DFT results

Eu₅Zn₂Ga₇ (Cmcm) by PBE+U => net spin moment 2.6 μ_B/atom
AuBS2 (Pmc21) by rev-vdW-DF2 => near-Fermi-level density of states (DOS, window half-width ≈ 0.4 eV) 0.172 states/eV per atom
tantalum metal (Ta) (Im3̄m), +3% biaxial strain in the (110) plane by TPSS => near-Fermi-level density of states (DOS, window half-width ≈ 0.2 eV) 1.423 states/eV per atom, ⟨vF⟩ 5.586 10⁵ m/s, average in-plane stress (tensile positive) 7.590 GPa
stishovite (silicon dioxide) (P4₂/mnm), at 5 GPa by rigid-ion Morse (force field) => lowest zone-centre optic mode frequency (negative when imaginary) 272.7 1/cm